Within r²SCAN, LaPtGa6 in P4/mmm is found to have a plasma energy of 4.8 eV, a root mean square Fermi speed of 0.77 ×10⁶ m/s, a states of both spins at Fermi level of 0.28 per eV per atom, an electron phonon coupling lambda of 0.44, a transport electron phonon coupling of 0.43 and a phonon energy below which half of the transport coupling lies of 12 meV.

Within HSE06 with spin–orbit coupling, n-type conduction in BaCaGe in Pnma is found to have a highest power factor over relaxation time (300 K) of 2.8 ×10¹⁰ W/(m K² s), a highest power factor over relaxation time (600 K) of 8.0 ×10¹⁰ W/(m K² s) and a highest power factor over relaxation time (900 K) of 16 ×10¹⁰ W/(m K² s).

LaCu2O4 in C2/c was studied in r2SCAN and HSE06, where its electronic permittivity equals 5.81, its ionic permittivity equals 7.64, its refractive index equals 2.41, its birefringence equals 0.544, its reflectance below the gap equals 0.171 and its electronic polarisability equals 12.4 Å³ per formula unit.

Cu4In3AlSe8 in P1 was studied in r²SCAN (remark: signs depend on the cell's orientation), where its piezoelectric strain coefficient (d31) equals 0.0 pC/N, its piezoelectric strain coefficient (d32) equals 0.1 pC/N, its piezoelectric strain coefficient (d33) equals 0.0 pC/N, its piezoelectric strain coefficient (d34) equals 0.1 pC/N, its piezoelectric strain coefficient (d35) equals 2.6 pC/N and its piezoelectric strain coefficient (d36) equals -1.3 pC/N.

N-type conduction in AgBi2S3Cl in P21/m was studied in HSE06 with spin–orbit coupling, where its highest power factor over relaxation time (300 K) equals 4.9 ×10¹⁰ W/(m K² s), its highest power factor over relaxation time (600 K) equals 13 ×10¹⁰ W/(m K² s) and its highest power factor over relaxation time (900 K) equals 20 ×10¹⁰ W/(m K² s).

Within r²SCAN, orthorhombic NdBO3 (at 600 K) is found to have a cubic forces at classical thermal displacements percent of harmonic of 19, a four phonon percent of heat carrying phonons scattering of 14 and a tunnelling percent of conductivity of 23.

Within r²SCAN, Sm3NiAlS7 in P63 (remark: without LO-TO splitting) is found to have a highest zone-center phonon frequency of 482 cm-1.

N-type conduction in RbHoS2 in R-3m was studied in HSE06, where its Seebeck coefficient at 300 K (doping 1e+18 per cm³) equals -526 μV/K, its Seebeck coefficient at 300 K (doping 1e+19 per cm³) equals -329 μV/K, its Seebeck coefficient at 300 K (doping 1e+20 per cm³) equals -148 μV/K and its Seebeck coefficient at 300 K (doping 1e+21 per cm³) equals -40 μV/K.

Ca2MgO3 in P-3m1 was studied in r²SCAN, where its mean longitudinal polar phonon equals 74 meV.

N-type conduction in BaY2PdO5 in P4/mbm was studied in r2SCAN with spin–orbit coupling, where its Seebeck coefficient at 900 K (doping 1e+18 per cm³) equals -821 μV/K, its Seebeck coefficient at 900 K (doping 1e+19 per cm³) equals -623 μV/K, its Seebeck coefficient at 900 K (doping 1e+20 per cm³) equals -424 μV/K and its Seebeck coefficient at 900 K (doping 1e+21 per cm³) equals -222 μV/K.

Within HSE06 with spin–orbit coupling, n-type conduction in Ca2In2S5 in P-3m1 is found to have a Seebeck coefficient at 300 K (doping 1e+18 per cm³) of -318 μV/K, a Seebeck coefficient at 300 K (doping 1e+19 per cm³) of -142 μV/K and a Seebeck coefficient at 300 K (doping 1e+20 per cm³) of -37 μV/K.

Hole-type charge carriers in LiYbAlF6 in P-31c was studied in r2SCAN with spin–orbit coupling (remark: The undoped crystal's own electrons and holes change the coefficient by 10 μV/K or more up to 10²¹ per cm³ at 300 K, up to 10²¹ at 600 K and up to 10²¹ at 900 K, and the second set's often at heavier doping and lower temperature too. Those values, of which some even have their sign reversed, hang on the overlap, and on giving electrons and holes the same relaxation time. r2SCAN can close a real gap. HSE06 gives these bands a gap of 2.28 eV; The holes are so heavy that they may hop rather than move in bands, which the calculation assumes), where its Seebeck coefficient at 600 K (doping 1e+18 per cm³) equals -51 μV/K, its Seebeck coefficient at 600 K (doping 1e+19 per cm³) equals -51 μV/K, its Seebeck coefficient at 600 K (doping 1e+20 per cm³) equals -52 μV/K and its Seebeck coefficient at 600 K (doping 1e+21 per cm³) equals -58 μV/K.

Within r2SCAN and r2SCAN+rVV10, BiAsO3 in P21/c is found to have a highest polar longitudinal frequency of 751 cm-1.

Ga2Se5 in I4/m (at 600 K) was studied in r2SCAN+rVV10, where its cubic forces at classical thermal displacements percent of harmonic equals 23, its four phonon percent of heat carrying phonons scattering equals 17 and its tunnelling percent of conductivity equals 9.

Ca2ZnZrS5 in Cmc21 was studied in r²SCAN, where its electron Frohlich coupling equals 2.15, its electron polaron binding equals 75 meV, its electron polaron mass equals 1.1 m_e, its hole Frohlich coupling equals 1.88, its hole polaron binding equals 66 meV and its hole polaron mass equals 0.87 m_e.

Within r2SCAN+rVV10, Al2Te2Se in Imm2 (remark: without LO-TO splitting) is found to have a highest zone-center phonon frequency of 399 cm-1.

Within r2SCAN+U, NiV3O8 in P1 (at 600 K) is found to have a frequency below which heat is carried (50%) of 68 cm-1 and a frequency below which heat is carried (90%) of 257 cm-1.

Mg2C in Fm-3m was studied in r2SCAN with spin–orbit coupling (remark: The undoped crystal's own electrons and holes change the coefficient by 10 μV/K or more up to 10¹⁸ per cm³ at 900 K, and the second set's often at heavier doping and lower temperature too. Those values hang on the gap, and on giving electrons and holes the same relaxation time. r2SCAN usually makes a gap too narrow. HSE06 gives these bands a gap of 1.39 eV), where its undoped conductivity over relaxation time (600 K) equals 0.00047 ×10¹⁸ per Ω m s and its undoped conductivity over relaxation time (900 K) equals 0.029 ×10¹⁸ per Ω m s.

Within r2SCAN+U and HSE06, CoV5O12 in P1 is found to have an electronic permittivity of 7.11, an ionic permittivity of 5.62, a refractive index of 2.67, a birefringence of 0.613, a reflectance below the gap of 0.206 and an electronic polarisability of 38.6 Å³ per formula unit.

Within r²SCAN, Ba3Y4O9 in R32 is found to have an elastic constant (C11) of 191 GPa, an elastic constant (C12) of 85.7 GPa, an elastic constant (C13) of 56.9 GPa, an elastic constant (C33) of 211 GPa, an elastic constant (C44) of 38.9 GPa and an elastic constant (C14) of -3.3 GPa.

Within HSE06 with spin–orbit coupling, n-type conduction in Na2Sb2(C2O4)F6 in C2/c (remark: The electrons are so heavy that they may hop rather than move in bands, which the calculation assumes) is found to have a highest power factor over relaxation time (300 K) of 5.3 ×10¹⁰ W/(m K² s), a highest power factor over relaxation time (600 K) of 6.0 ×10¹⁰ W/(m K² s) and a highest power factor over relaxation time (900 K) of 5.2 ×10¹⁰ W/(m K² s).

ZrIrBi in F-43m was studied in HSE06, where its electronic permittivity equals 16.4, its refractive index equals 4.05, its birefringence equals 0.000, its reflectance below the gap equals 0.365 and its electronic polarisability equals 13.4 Å³ per formula unit.

Within r2SCAN with spin–orbit coupling, n-type conduction in LaCuW2O8 in P-1 (remark: The undoped crystal's own electrons and holes change the coefficient by 10 μV/K or more up to 10¹⁸ per cm³ at 900 K, and the second set's often at heavier doping and lower temperature too. Those values hang on the gap, and on giving electrons and holes the same relaxation time. r2SCAN usually makes a gap too narrow. HSE06 gives these bands a gap of 2.64 eV) is found to have a Seebeck coefficient at 300 K (doping 1e+18 per cm³) of -704 μV/K, a Seebeck coefficient at 300 K (doping 1e+19 per cm³) of -506 μV/K, a Seebeck coefficient at 300 K (doping 1e+20 per cm³) of -308 μV/K and a Seebeck coefficient at 300 K (doping 1e+21 per cm³) of -113 μV/K.

Within r²SCAN, CaZnAsF in P4/nmm (at 300 K) is found to have a frequency below which heat is carried (50%) of 59 cm-1 and a frequency below which heat is carried (90%) of 226 cm-1.